Calculated properties

At the hybrid DFT (HSE06) level, In-site Sn with added H close to the a-Al2O3/a-In3GaZn2O8 interface (distance from interface 1 into the amorphous Al2O3: 0.0 Å) (remark: one site in one model; this method missed its lab check) shows an isotropic 119Sn hyperfine parameter at the most spin-polarized atom in charge state +1 of -15811.1 MHz.